Computed values

arsenopyrite-type FeSSb / DFT-r2SCAN / nearest neighbours (Fe–S): 2.19 Å / nearest neighbours (Fe–Sb): 2.54 Å